Computed values

Calculations on the (010) surface of AgSbTe2 (space group C2/m) (4.3 Å film) with DFT-PBEsol yield an ionisation energy of 4.26 eV.
Calculations on a two-dimensional (2D) nanosheet of monoclinic hafnium triselenide (space group P2_1/m) (number of layers: 2) with DFT (LDA) yield an electron affinity of 5.14 eV.